Calculated properties

* (Mg_Al, V_N) defect pair at the 180° domain wall parallel to (11-20) in hexagonal wurtzite AlN, the armchair inversion boundary, charge +2, defect at (0.333, 0.667, 0) and (-0.333, 0.333, 0) of the non-polar parent's cell, one defect per 107 Å² of wall, wall moving held flat: LDA on r2SCAN+rVV10 geometries (remark: not checked against measurements) total barrier to moving the same area of domain wall with no defect present 1.946 eV
* La_Zr–V_O complex at the 180° (100) domain wall in orthorhombic Pca2_1 ZrO2, with the tetragonal pattern reversed and the polar layers in register, charge +1, defect at (0, 0, 0) and (-0.25, -0.25, 0.25) of the non-polar parent's cell, 3-fold O site, one defect per 51 Å² of wall, wall moving with oxygen crossing the cation plane: HSE06 on r2SCAN+rVV10 geometries (remark: not checked against measurements) total barrier to moving the same area of domain wall with no defect present 0.079 eV
* 180° domain wall on (010) in ferroelectric orthorhombic Pca2_1 Hf0.5Zr0.5O2 with Fe substituted for Hf at the wall, with the tetragonal pattern reversed and the polar layers in register, which is locally Pbca, cations ordered in planes that alternate along c, charge -1, defect at (0, 0, 0) of the non-polar parent's cell, one defect per 53 Å² of wall, wall moving with oxygen crossing the cation plane: HSE06 on r2SCAN+rVV10 geometries (remark: not checked against measurements) total barrier to moving the same area of domain wall with no defect present 0.849 eV
* 180° domain wall on (010) in ferroelectric orthorhombic Pca2_1 Hf0.5Zr0.5O2 with Si substituted for Hf at the wall, with the tetragonal pattern reversed and the polar layers in register, which is locally Pbca, cations ordered in planes that alternate along c, at +1% biaxial strain across the polar axis, charge 0, defect at (0, 0, 0) of the non-polar parent's cell, one defect per 53 Å² of wall, wall moving with oxygen crossing the cation plane: LDA on r2SCAN+rVV10 geometries (remark: not checked against measurements) total barrier to moving the same area of domain wall with no defect present 0.783 eV
* Si_Hf–V_O complex at the 180° (010) domain wall in orthorhombic Pca2_1 HfO2, with the tetragonal pattern kept and the polar layers in register, charge 0, defect at (0, 0, 0) and (0.25, -0.25, 0.25) of the non-polar parent's cell, 3-fold O site, one defect per 53 Å² of wall, wall moving with oxygen staying in its cation tetrahedron: r2SCAN on r2SCAN+rVV10 geometries (remark: not checked against measurements) total barrier to moving the same area of domain wall with no defect present 0.282 eV
* V_O at the 180° (010) domain wall in orthorhombic Pca2_1 HfO2, with the tetragonal pattern kept and the polar layers in register, at +1% biaxial strain across the polar axis, charge +2, defect at (0.25, 0.75, 0.25) of the non-polar parent's cell, 3-fold O site, one defect per 53 Å² of wall, wall moving with oxygen staying in its cation tetrahedron: r2SCAN on r2SCAN+rVV10 geometries (remark: not checked against measurements) total barrier to moving the same area of domain wall with no defect present 0.330 eV